ZrGeHf4O12 (I222, no. 23) by HSE06@PBE → theoretical band gap 6.12 eV
anatase HfO2 (I41/amd), neutral O vacancy, 30-atom cell, Hf-rich by DFT (PBE) (remark: doubtful: it includes the strain energy of another functional's geometry) → defect formation energy 1.30 eV
Ga4P2AsSb (010) (Cm, no. 8), film thickness 6.0 Å by DFT (PBEsol) → ionization energy 5.08 eV
MnP-type platinum monogermanide (001) (Pnma, no. 62), film thickness 9.3 Å by DFT (PBE) → surface formation energy 1.08 J m-2